DFT results

| Formula | Space group | Case | Theory | Remark | Total magnetic moment per atom [Bohr magnetons per atom] |
|---|---|---|---|---|---|
| (101) MgMn2Rh3 surface | P4/mmm, No. 123 | 11.4 Å slab | DFT-HSE06 | - | 1.6 |
| IrCo | P-6m2 | (11-20) surface, 5.3 Å film | DFT-HSE06 | - | 1.5 |
| Rh3Co4 | Imm2, No. 44 | - | DFT-r2SCAN | - | 1.5 |
| IrCo2Ni | - | (11-20) thin film, ≈8 Å thick, Co → Rh substitution at the outermost Co sites | HISS | - | 1.3 |
| Co2Ag3Cu | P3m1, No. 156 | - | DFT-PBEsol | - | 0.6 |
| Fe4CoPt3 | I4/mmm, No. 139 | - | DFT-PBEsol | - | 1.7 |
| Ta5VCo10 | Immm, No. 71 | - | DFT-HSE06 | - | 0.5 |
| (110) PdCrO4 surface | I41md, No. 109 | 4.5 Å slab | DFT (LDA) | - | 0.0 |
| MgZn2NiO4 | Cmmm, No. 65 | - | DFT-HSE06 | - | 0.2 |
| (110) Ga2V2O7 surface | C2/m, No. 12 | 9.7 Å slab | DFT-r2SCAN | - | 0.2 |
| AgNiO2 | - | (001) film, about 7 Å thick (on the ordered crystal's own axes), with Au for the outermost Ag | HSEsol | - | 0.3 |
| Ir3Co4 | I4/mmm, No. 139 | - | DFT-r2SCAN | - | 1.3 |
| MoPt6Ni5 | - | (001) thin film, ~11 Å thick ({110} of the parent tetragonal lattice), outermost Ni replaced by Fe | DFT-r2SCAN | doubtful | 0.7 |
| Mn5Fe | - | (010) thin film, ≈11 Å thick, Mn → Cr substitution at the outermost Mn sites | DFT (LDA) | doubtful | 0.0 |
| Fe5Si | P-3m1 | (11-20) surface, 3.9 Å film | DFT-HSE06 | - | 2.4 |
| MnAgAl2 | P4/mmm, No. 123 | - | OFR2 | - | 0.6 |
| Nb4W3Mo4 | - | (110) film, about 9 Å thick (on the ordered crystal's own axes), with Co for the outermost W | DFT-HSE06 | - | 0.1 |
| CoCrP2 | Pmc21, No. 26 | - | DFT-PBEsol | - | 0.2 |
| (100) Fe4ZnGa surface | C2/m, No. 12 | 10.5 Å slab | DFT-r2SCAN | - | 1.8 |
| Cr3Al4 | I4/mmm, No. 139 | - | optB86b-vdW | - | 0.3 |
| Ni4PdAg3 | Fmmm, No. 69 | - | DFT-PBEsol | - | 0.2 |
| (100) Co6Pd surface | I4/mmm, No. 139 | 5.1 Å slab | DFT-r2SCAN | - | 1.7 |
| Cs2NaTiCl6 | - | (110) thin film, around 11 Å in thickness | DFT-PBEsol | - | 0.1 |
| FePt4 | I4/m, No. 87 | - | r²SCAN+rVV10 | - | 1.0 |
| (110) LaCu2F6 surface | C2/m, No. 12 | 14.7 Å slab | DFT-PBEsol | - | 0.1 |
| Ce6Ge3Br4Cl2 | C2/m, No. 12 | - | HSE12 | - | 0.4 |
| (001) CoPt surface | P4/nmm, No. 129 | 7.2 Å slab | DFT-r2SCAN | doubtful | 1.2 |
| CdCl2-type CoCl2 | R-3m | sheet, 1 layer | r²SCAN+SOC | - | 1.0 |
| CoAu8 | I4/mmm | (100) surface, 8.7 Å film | DFT-PBEsol | not the ground state | 0.2 |
| (100) SmMnSi surface | P4/nmm, No. 129 | 3.9 Å slab | DFT-PBEsol | - | 3.0 |
| TaNbVO6 | Cm, No. 8 | - | Hartree-Fock | - | 0.3 |
| U2Pd2In | P4/mbm, No. 127 | - | DFT-r2SCAN | - | 1.0 |